Calculated properties

* amorphous InGaZnO_x (In/Ga/Zn molar ratio 5/1/3), O atom (bonded to 3 In; 3.02 Å from the defect) at an O vacancy (charge +2; the missing O was bonded to 3 In and 1 Zn; nearest metals In at 2.3 Å, In at 2.3 Å, Zn at 2.6 Å, In at 2.6 Å and In at 3.7 Å): DFT-r2SCAN (remark: not checked against measurements; a learned potential made the glass; without the cell's charged background, about 0.2 eV higher per unit of positive charge; with the core hole its sign may differ) initial-state O 1s binding-energy shift (relative to its element's mean in the defect-free film) -0.24 eV, initial-state O 1s binding-energy shift (relative to the same atom without the defect) 0.15 eV
* amorphous InGaZnO_x (In/Ga/Zn molar ratio 5/1/6), O atom (bonded to 1 In and 3 Zn; 3.93 Å from the defect) at interstitial H (charge -1; as H on metal; nearest metals Zn at 1.7 Å, Zn at 1.8 Å, Zn at 2.7 Å, Zn at 3.1 Å and Zn at 3.2 Å): DFT-r2SCAN (remark: not checked against measurements; a learned potential made the glass; usually not the lowest form at this charge; without the cell's charged background, about 0.2 eV higher per unit of positive charge; with the core hole its sign may differ) initial-state O 1s binding-energy shift (relative to its element's mean in the defect-free film) 0.39 eV, initial-state O 1s binding-energy shift (relative to the same atom without the defect) -0.03 eV
* InGaZnO4 with an amorphous structure, O atom (bonded to 1 In and 2 Ga; 2.42 Å from the defect) at an O vacancy (charge 0; the missing O was bonded to 3 In and 1 Ga; nearest metals In at 1.5 Å, In at 2.1 Å, Ga at 2.5 Å, In at 2.8 Å and Ga at 3.5 Å): DFT-r2SCAN (remark: not checked against measurements; a learned potential made the glass; with the core hole its sign may differ) initial-state O 1s binding-energy shift (relative to its element's mean in the defect-free film) -0.09 eV, initial-state O 1s binding-energy shift (relative to the same atom without the defect) 0.14 eV
* amorphous InGaZnO_x (In/Ga/Zn molar ratio 3/1/2), O atom (neighbours Ga at 1.81 Å (which has 4 O), In at 2.08 Å (6 O), In at 2.24 Å (5 O); 3.18 Å from the defect) at interstitial H (charge -1; as H on metal; nearest metals In at 1.7 Å, In at 3.1 Å, In at 3.3 Å, Ga at 3.6 Å and Zn at 3.7 Å): DFT-r2SCAN (remark: not checked against measurements; a learned potential made the glass; usually not the lowest form at this charge; without the cell's charged background, about 0.2 eV higher per unit of positive charge; with the core hole its sign may differ) initial-state O 1s binding-energy shift (relative to its element's mean in the defect-free film) -0.32 eV, initial-state O 1s binding-energy shift (relative to the same atom without the defect) -0.34 eV
* amorphous InGaZnO_x (In/Ga/Zn molar ratio 4/1/1), O atom (bonded to 2 In and 1 Ga; to 2 In, 1 Ga and 1 Zn without the defect; 2.61 Å from the defect) at an O vacancy holding one H (charge -1; as H on metal; the missing O was bonded to 2 In, 1 Ga and 1 Zn; nearest metals Zn at 1.8 Å, In at 1.8 Å, Zn at 2.5 Å, In at 2.7 Å and In at 3.5 Å): DFT-r2SCAN (remark: not checked against measurements; a learned potential made the glass; it may ionize in a larger cell; metals trap two of the electrons, and in HSE06 such forms are almost never as stable as charge +1; without the cell's charged background, about 0.2 eV higher per unit of positive charge; with the core hole its sign may differ) initial-state O 1s binding-energy shift (relative to its element's mean in the defect-free film) 0.01 eV, initial-state O 1s binding-energy shift (relative to the same atom without the defect) -0.10 eV
* amorphous InGaZnO_x (In/Ga/Zn molar ratio 1/1/4), O atom (bonded to 1 Ga and 3 Zn; 3.70 Å from the defect) at interstitial H (charge -1; as a hydroxyl; nearest metals Ga at 2.4 Å, Zn at 2.5 Å, Zn at 2.6 Å, Ga at 2.8 Å and Ga at 3.0 Å): DFT-r2SCAN (remark: not checked against measurements; a learned potential made the glass; it may ionize in a larger cell; metals trap two of the electrons, and in HSE06 such forms are almost never as stable as charge +1; without the cell's charged background, about 0.2 eV higher per unit of positive charge; with the core hole its sign may differ) initial-state O 1s binding-energy shift (relative to its element's mean in the defect-free film) 0.08 eV, initial-state O 1s binding-energy shift (relative to the same atom without the defect) -0.18 eV
* Ga-Zn-O in the amorphous phase (Ga:Zn at. ratio 5:1), O atom (bonded to 3 Ga; 2.50 Å from the defect) at interstitial H (charge -1; as H on metal; nearest metals Ga at 1.5 Å, Ga at 1.8 Å, Ga at 3.0 Å, Ga at 3.1 Å and Ga at 3.2 Å): DFT-r2SCAN (remark: not checked against measurements; a learned potential made the glass; usually not the lowest form at this charge; without the cell's charged background, about 0.2 eV higher per unit of positive charge; with the core hole its sign may differ) initial-state O 1s binding-energy shift (relative to its element's mean in the defect-free film) -0.88 eV, initial-state O 1s binding-energy shift (relative to the same atom without the defect) -0.45 eV
* In-Ga-O in the amorphous phase (In:Ga at. ratio 1:1), O atom (bonded to 2 In and 1 Ga; 2.33 Å from the defect) at an O vacancy (charge +2; the missing O was bonded to 3 In and 1 Ga; nearest metals Ga at 2.0 Å, In at 2.3 Å, In at 2.5 Å, In at 2.7 Å and In at 3.3 Å): DFT-r2SCAN (remark: not checked against measurements; a learned potential made the glass; without the cell's charged background, about 0.2 eV higher per unit of positive charge; with the core hole its sign may differ) initial-state O 1s binding-energy shift (relative to its element's mean in the defect-free film) 0.29 eV, initial-state O 1s binding-energy shift (relative to the same atom without the defect) 0.51 eV